Computed values

Q: What does r²SCAN give for Mn₂Co₂RhPtAl₂ (P-4m2, No. 115)?
A: The Bader volume averaged over Mn sites is 10.2 Å³, the Bader volume averaged over Co sites is 13.8 Å³, the Bader volume averaged over Rh sites is 20.9 Å³, the Bader volume averaged over Pt sites is 23.2 Å³ and the Bader volume averaged over Al sites is 5.6 Å³.

Q: What does r2SCAN+U+rVV10 give for CaMn₅I₁₂ (C2/m, No. 12)?
A: The Bader volume averaged over Ca sites is 14.0 Å³, the Bader volume averaged over Mn sites is 13.7 Å³ and the Bader volume averaged over I sites is 45.5 Å³.

Q: What does r2SCAN+rVV10 give for C14H15Br2NO (P-1)?
A: The Bader volume averaged over C sites is 8.9 Å³, the Bader volume averaged over H sites is 6.4 Å³, the Bader volume averaged over O sites is 18.3 Å³, the Bader volume averaged over N sites is 10.2 Å³ and the Bader volume averaged over Br sites is 34.6 Å³.

Q: What does r²SCAN give for MgCuIn (Pnma)?
A: The Bader volume averaged over Mg sites is 7.5 Å³, the Bader volume averaged over Cu sites is 20.5 Å³ and the Bader volume averaged over In sites is 30.8 Å³.

Q: What does r²SCAN give for Na₆O(PO₄)I (F-43m, No. 216)?
A: The Bader volume averaged over Na sites is 9.3 Å³, the Bader volume averaged over P sites is 2.9 Å³, the Bader volume averaged over O sites is 19.6 Å³ and the Bader volume averaged over I sites is 52.9 Å³.

Task: estimate the r2SCAN+rVV10 result for C₁₅H₁₂Cl₂N₂O₂ (P-1, No. 2).
Answer: Bader volume averaged over C sites 9.5 Å³, Bader volume averaged over H sites 6.1 Å³, Bader volume averaged over O sites 15.8 Å³, Bader volume averaged over N sites 13.1 Å³ and Bader volume averaged over Cl sites 31.0 Å³

Task: estimate the r2SCAN+rVV10 result for SnTe₂Se (Cmcm, No. 63).
Answer: Bader volume averaged over Sn sites 23.5 Å³, Bader volume averaged over Te sites 33.9 Å³ and Bader volume averaged over Se sites 30.9 Å³

Q: What does r²SCAN give for Rh₄SnSb₃ (Pm, No. 6)?
A: The Bader volume averaged over Rh sites is 17.9 Å³, the Bader volume averaged over Sn sites is 18.0 Å³ and the Bader volume averaged over Sb sites is 19.5 Å³.

Q: What does r²SCAN give for Zn₂TiO₄ (zinc orthotitanate) (C2/m, No. 12)?
A: The Bader volume averaged over Zn sites is 10.4 Å³, the Bader volume averaged over Ti sites is 7.0 Å³ and the Bader volume averaged over O sites is 12.7 Å³.

Q: What does r2SCAN+rVV10 give for Ca3Ga2Sb4 (C2/c)?
A: The Bader volume averaged over Ca sites is 15.7 Å³, the Bader volume averaged over Ga sites is 19.4 Å³ and the Bader volume averaged over Sb sites is 44.4 Å³.

Task: estimate the r2SCAN+U result for Lu₂Fe₂O₇ (Fd-3m, No. 227).
Answer: Bader volume averaged over Lu sites 11.5 Å³, Bader volume averaged over Fe sites 7.0 Å³ and Bader volume averaged over O sites 12.1 Å³

Q: What does r2SCAN+rVV10 give for LaCeO2I2 (P4mm)?
A: The Bader volume averaged over La sites is 19.9 Å³, the Bader volume averaged over Ce sites is 19.4 Å³, the Bader volume averaged over O sites is 13.2 Å³ and the Bader volume averaged over I sites is 44.9 Å³.

Task: estimate the r2SCAN+rVV10 result for RbScSnTe₃ (P2₁/m, No. 11).
Answer: Bader volume averaged over Rb sites 29.8 Å³, Bader volume averaged over Sc sites 12.0 Å³, Bader volume averaged over Sn sites 26.9 Å³ and Bader volume averaged over Te sites 46.9 Å³

Task: estimate the r²SCAN result for ScZr₂Au₆ (C2/m, No. 12).
Answer: Bader volume averaged over Sc sites 10.3 Å³, Bader volume averaged over Zr sites 13.4 Å³ and Bader volume averaged over Au sites 22.0 Å³

Q: What does r²SCAN give for Ca₂MgPd₄Sb₃ (P-4m2, No. 115)?
A: The Bader volume averaged over Ca sites is 15.0 Å³, the Bader volume averaged over Mg sites is 6.8 Å³, the Bader volume averaged over Pd sites is 24.9 Å³ and the Bader volume averaged over Sb sites is 27.2 Å³.

Q: What does r2SCAN+U give for CuMn₂(PO₄)₃ (P-1, No. 2)?
A: The Bader volume averaged over Cu sites is 10.9 Å³, the Bader volume averaged over Mn sites is 7.3 Å³, the Bader volume averaged over P sites is 2.8 Å³ and the Bader volume averaged over O sites is 14.5 Å³.

Task: estimate the r²SCAN result for NiMn2N2 (I4/mmm).
Answer: Bader volume averaged over Ni sites 12.1 Å³, Bader volume averaged over Mn sites 8.4 Å³ and Bader volume averaged over N sites 9.8 Å³

Q: What does r²SCAN give for Mg₂NiZn₂ (C2/c, No. 15)?
A: The Bader volume averaged over Mg sites is 6.4 Å³, the Bader volume averaged over Ni sites is 22.9 Å³ and the Bader volume averaged over Zn sites is 21.6 Å³.

Q: What does r²SCAN give for double perovskite Ba₂ZnReO₆?
A: The Bader volume averaged over Ba sites is 21.0 Å³, the Bader volume averaged over Zn sites is 8.7 Å³, the Bader volume averaged over Re sites is 9.2 Å³ and the Bader volume averaged over O sites is 12.2 Å³.

Q: What does r2SCAN+U give for Na₂BaNpF₈ (I-4m2, No. 119)?
A: The Bader volume averaged over Na sites is 9.0 Å³, the Bader volume averaged over Ba sites is 22.9 Å³, the Bader volume averaged over Np sites is 15.7 Å³ and the Bader volume averaged over F sites is 15.7 Å³.

Task: estimate the r²SCAN result for Ba4ZrTi3O12 (R-3m).
Answer: Bader volume averaged over Ba sites 22.5 Å³, Bader volume averaged over Zr sites 9.9 Å³, Bader volume averaged over Ti sites 6.8 Å³ and Bader volume averaged over O sites 13.5 Å³

Q: What does r2SCAN+rVV10 give for InSe₃ (P1, No. 1)?
A: The Bader volume averaged over In sites is 19.2 Å³ and the Bader volume averaged over Se sites is 31.2 Å³.

Task: estimate the r²SCAN result for Y₄C₂P (Cmcm, No. 63).
Answer: Bader volume averaged over Y sites 16.1 Å³, Bader volume averaged over C sites 21.3 Å³ and Bader volume averaged over P sites 31.6 Å³

Task: estimate the r2SCAN+rVV10 result for NbF₅ (niobium pentafluoride) (Pnma, No. 62).
Answer: Bader volume averaged over Nb sites 8.8 Å³ and Bader volume averaged over F sites 15.2 Å³

Q: What does r²SCAN give for Ba₃In₂MoO₉ (Immm, No. 71)?
A: The Bader volume averaged over Ba sites is 22.3 Å³, the Bader volume averaged over In sites is 11.1 Å³, the Bader volume averaged over Mo sites is 8.3 Å³ and the Bader volume averaged over O sites is 13.2 Å³.

Q: What does r2SCAN+U give for SrCrO(AsO₄) (C2/c, No. 15)?
A: The Bader volume averaged over Sr sites is 16.1 Å³, the Bader volume averaged over Cr sites is 8.0 Å³, the Bader volume averaged over As sites is 7.6 Å³ and the Bader volume averaged over O sites is 13.9 Å³.

Q: What does r2SCAN+rVV10 give for C₁₇H₁₇N₃O₄ (P1, No. 1)?
A: The Bader volume averaged over C sites is 9.6 Å³, the Bader volume averaged over H sites is 5.1 Å³, the Bader volume averaged over O sites is 17.0 Å³ and the Bader volume averaged over N sites is 12.4 Å³.

Q: What does r2SCAN+rVV10 give for Ag₃SbF₈ (C222, No. 21)?
A: The Bader volume averaged over Ag sites is 22.2 Å³, the Bader volume averaged over Sb sites is 8.1 Å³ and the Bader volume averaged over F sites is 15.1 Å³.

Task: estimate the r²SCAN result for ceria (CeO₂).
Answer: Bader volume averaged over Ce sites 15.0 Å³ and Bader volume averaged over O sites 12.6 Å³

Q: What does r²SCAN give for Ag₈In (I4/mmm, No. 139)?
A: The Bader volume averaged over Ag sites is 17.7 Å³ and the Bader volume averaged over In sites is 18.1 Å³.

Task: estimate the r2SCAN+rVV10 result for Zr(NH₃)F₄ (P-1, No. 2).
Answer: Bader volume averaged over Zr sites 9.4 Å³, Bader volume averaged over N sites 14.3 Å³, Bader volume averaged over H sites 3.4 Å³ and Bader volume averaged over F sites 13.1 Å³

Task: estimate the r²SCAN result for MgCoSn₃ (C2/m, No. 12).
Answer: Bader volume averaged over Mg sites 7.2 Å³, Bader volume averaged over Co sites 19.7 Å³ and Bader volume averaged over Sn sites 27.2 Å³